Computed values

rhombohedral LaAlO3 [R-3c, no. 167], silver incorporated on the aluminum sublattice; r2SCAN with HSE06 band edges (remark: less sure for a partly filled d or f shell; r2SCAN misplaces the host's 4f levels; the host's gap may be too narrow); (1+/2+) charge transition level above the VBM 1.28 eV; (1+/2+) charge transition level below the CBM 4.04 eV; (0/1+) charge transition level above the VBM 1.54 eV; (0/1+) charge transition level below the CBM 3.78 eV; (1-/0) charge transition level above the VBM 2.62 eV; (1-/0) charge transition level below the CBM 2.69 eV
C [Fd-3m, no. 227], substitutional scandium impurity, total spin moment of 1 μB in the 0 charge state and 0 μB in the -1 charge state; r²SCAN (remark: this method missed its lab check); (1-/0) charge transition level above the VBM 1.61 eV; (1-/0) charge transition level below the CBM 2.75 eV
InGaZnO4 [P2/m, no. 10], magnesium–vacancy defect pair (Mg_Zn–V_Zn), ordered cation arrangement, net magnetization 1 μB (q = -1), 0 μB (q = -2); HSE (remark: one charge is never the lowest (negative U)); (2-/1-) charge transition level above the VBM 1.13 eV; (2-/1-) charge transition level below the CBM 1.89 eV
diamond cubic Si, indium–oxygen defect pair (In_Si–O_i), total spin moment of 1 μB in the 0 charge state and 0 μB in the -1 charge state; DD-r2SCAN (remark: the pair isn't bound at some charges); (1-/0) charge transition level above the VBM 0.35 eV; (1-/0) charge transition level below the CBM 0.80 eV
Zn2SnO4 [P4_122, no. 91], molybdenum incorporated on the zinc sublattice, at the 4a Wyckoff position with 6 O nearest neighbours, average distance 2.13 Å; r2SCAN with HSE06 band edges (remark: a lower state may be missing; less sure for a partly filled d or f shell; the host's gap may be too narrow); (1+/2+) charge transition level above the VBM 2.32 eV; (1+/2+) charge transition level below the CBM 0.95 eV
zinc-blende InP [F-43m], Cu on In's site; HSE (remark: less sure for a partly filled d or f shell; this method missed its lab check); (2-/1-) charge transition level above the VBM 0.67 eV; (2-/1-) charge transition level below the CBM 0.74 eV
4H-SiC [P63mc], Ge on Si's site next to a vacancy of Si, on the hexagonal site of Si and the hexagonal site of Si, net spin 2 μB at charge 0 and 3 μB at charge -1, in a metastable form at charge 0; HISS (remark: the same atoms are lower as another defect; may be a broken-symmetry spin state; the pair isn't bound at some charges; this method missed its lab check); (1-/0) charge transition level above the VBM 1.75 eV; (1-/0) charge transition level below the CBM 1.93 eV
low quartz (SiO2), carbon–tin defect pair (C_O–Sn_Si), minimum-energy configuration at every charge state; HSE (remark: the spin is unsure; its two charges lie on unlike sites or axes; not checked against measurements); (1-/0) charge transition level above the VBM 4.49 eV; shift per unit pressure of the (0/-1) defect level measured from the valence band edge, ET − EV 15 meV/GPa; pressure dependence of the (0/-1) level depth below EC, d(EC − ET)/dP 90 meV/GPa